Computed values

When a surface N atom (bonded to 2 H and Si, and to Ga of the adsorbate; donating an H bond to N; level with the adsorbate-free surface's top heavy atom) beside intact adsorbed GaEt3 on NH2/NH-terminated β-Si3N4(0001) with 6.0 NH2 nm⁻² and 6.0 NH nm⁻² (coverage = 0.67/nm2) is calculated with r2SCAN+rVV10, the N–H bond length is 1.02 angstrom, the N–Si bond length is 1.77 angstrom, the r(N_surf–Ga_ads) is 2.14 angstrom and the H···N distance of the donated hydrogen bond is 2.06 angstrom.